DFT results

At the HSE level, Sc3Se2S (Immm) (under uniaxial strain of +2% in the [001] direction) shows a lowest zone-center optical phonon frequency (negative if imaginary) of 95.75 cm^-1.
At the r²SCAN level, BaSrCo2Ga2Sn4 (Amm2) (remark: without LO-TO splitting) shows a maximum zone-center phonon frequency (no LO-TO splitting) of 250 cm^-1.
At the SevenNet-l3i5 (machine-learned potential) level, WRu3Ge4 (R3) (remark: without LO-TO splitting) shows a maximum zone-center phonon frequency (no LO-TO splitting) of 288 cm^-1.
According to r2SCAN+D3(BJ)-ATM, AlZrZnSn (Pmmm) has a density of states within about 0.2 eV of the Fermi energy of 0.432 states/eV per atom and a Fermi velocity averaged over the Fermi surface of 6.319 10⁵ m/s.
According to MACE-MPA-0 (machine-learned potential), MnAl (Pm-3m) (+1.6% biaxial strain in the (110) plane) has an E_strain of 4.698 meV/atom and an average in-plane stress (tensile positive) of 3.456 GPa.
According to GGA-PBEsol, hexagonal niobium diboride (biaxial ε∥ = -1.6%, (10-10) plane) has an atomic volume of 8.8 Å³/atom.
According to GGA-PBEsol, Ti3N2 (R-3c) has an E_form of -1.64 eV per atom.
According to HSE, WRuNi2 (P4/mmm) has a computed band gap of 0.00 eV.
At the r²SCAN level, ordered Ga0.5Al0.5P0.5Sb0.5 (Pmm2) (biaxial ε∥ = +3%, (010) plane) (remark: without LO-TO splitting) shows a maximum zone-center phonon frequency (no LO-TO splitting) of 385 cm^-1.
According to DFT-LDA, Pt2B (I4/mcm) (on the lattice of Co2B) has a density of states within about 0.4 eV of the Fermi energy of 0.336 states/eV per atom.
According to GGA-PBEsol, CaAuF5 (P-1) (biaxial ε∥ = -0.5%, (001) plane) has a low-frequency dielectric constant of 6.7.
At the HSE level, CdZn4Se4Te (Imm2) (at 1.5 GPa) shows a computed band gap of 1.65 eV.